{"compound": "fluorinated α-Al2O3(0001), with 10.2 F per nm²", "system": "ligand transfer F* + Si(CH3)4 → CH3* + SiF(CH3)3, which hands CH3 to a top Al atom (originally bonded to 2 O and 2 F), 1.37 nm² cell", "method": "r2SCAN+rVV10", "remark": "the starting site has a lower form", "qTS(Al) of the reacting atom (Bader) [e]": 2.56, "qTS(F) of the reacting atom (Bader) [e]": -0.90, "qTS(Si) of the reacting atom (Bader) [e]": 2.86, "qTS(C) of the reacting atom (Bader) [e]": -0.84}